Simulation summary

Calculations on a nearest-neighbor F_{C}–Ti_{Si} pair in 4H-SiC (No. 186) (4H polytype, charge 0, C1 but nearly Cs symmetry, atom: the defect's F, with 1 Si and 1 Ti as neighbours) with DFT-r2SCAN yield a valence angle ∠(Si–F–Ti) of 145 deg.